DFT results

According to HSE, the Al-Mg pair (AlHf–MgHf) in monoclinic ordered Hf0.5Zr0.5O2 (Pc) (ordered arrangement of the alloy atoms) (remark: the host may rearrange around Al_Hf–Mg_Hf(+1); a lower state of Al_Hf–Mg_Hf(+1) may be missing; the host may rearrange around Mg_Hf(+1); a lower state of Mg_Hf(+1) may be missing) has a binding energy for Al_Hf^{×} + Mg_Hf^{•} → (Al_Hf-Mg_Hf)^{•} (energy released on pairing) of 1.47 eV.
At the PBE0 level, the S-O pair (S_O–O_i) in α-quartz SiO2 (P3221) (remark: S_O–O_i(+2) has rearranged away from the named sites; the host may rearrange around S_O–O_i(+2)) shows a binding energy for S_O^{•} + O_i^{•} → (S_O-O_i)^{••} (energy released on pairing) of 3.33 eV.
At the PBE0 level, Mg on Hf's site next to Ta on Hf's site in HfO2 (Pca21) (remark: some electrons of Mg_Hf–Ta_Hf(-5) may be the host's own; Mg_Hf–Ta_Hf(-5) may not be converged; some electrons of Ta_Hf(-3) may be the host's own) shows a binding energy for Mg_Hf′′ + Ta_Hf′′′ → (Mg_Hf-Ta_Hf)′′′′′ (energy released on pairing) of -0.64 eV.
At the HSE level, the N-S pair (NSi–SSi) in diamond cubic Si shows a binding energy for EF at the VBM (energy released on pairing) of 1.72 eV, a binding energy for EF at midgap (energy released on pairing) of 2.73 eV, a binding energy for EF at the CBM (energy released on pairing) of 2.36 eV and a binding energy for neutral defects (energy released on pairing) of 2.58 eV.